Calculated properties

We ran HISS on a neutral Mo-on-Ir antisite in ZrTiMoIr [F-43m] (32-atom cell) and found that its density of states within about 0.4 eV of the Fermi energy is 0.592 states/eV per atom. When the (010) face of GaO (gallium oxide) [Immm, no. 71] (9.9 Å film) is calculated with DFT-HSE06, the E_surf is 0.50 J/m².